Computed values

According to transition-state theory on HSE06-D3(BJ)//r2SCAN+rVV10, the reaction [C4H7O2]* + MoCl5 → Cl* + [C4H7O2]MoCl4* at a full inhibitor layer of butanoic acid (bound by nPrCOOH + OH* → C4H7O2* + H2O; 4.5 per nm²) on non-crystalline Al2O3 with 7.2 surface OH groups per square nanometer (A = 1.11 nm², P = 10 Pa) (remark: not checked against measurements; from a constrained structure, not a true saddle; one patch of a glass that a learned potential made; the constraint may raise the top; the slab has a lower form; with estimated vibrations) has a Arrhenius activation energy of the reaction from the adsorbed state (400 °C) of 0.84 eV, a log10 of the rate constant of the reaction from the adsorbed state in s⁻¹ (400 °C) of 4.0 and a log10 of the forward rate per site in s⁻¹, ignoring the reverse reaction (400 °C) of -5.1.
At the transition-state theory on optB88-vdW//r2SCAN+rVV10 level, the reaction O-[C6H11]* + HfCl4 → O-HfCl3* + [C6H11]Cl at a full inhibitor layer of 3-hexyne (bound by hexyne + H* → C6H11*; 2.7 per nm²) on amorphous MoO3 with 4.1 OH per nm² (a model of molybdenum's native oxide) (1.46 nm² cell, gas at 10 Pa) (remark: not checked against measurements; from a constrained structure, not a true saddle; its electronic state is in doubt; one patch of a glass that a learned potential made; other bonds change too; with estimated vibrations) shows a Arrhenius activation energy of the reaction from the adsorbed state (250 °C) of 0.91 eV, a log10 of the rate constant of the reaction from the adsorbed state in s⁻¹ (250 °C) of 4.8, a log10 of the reverse rate constant in s⁻¹ (250 °C) of 8.2 and a log10 of the reaction probability per collision (250 °C) of -2.9.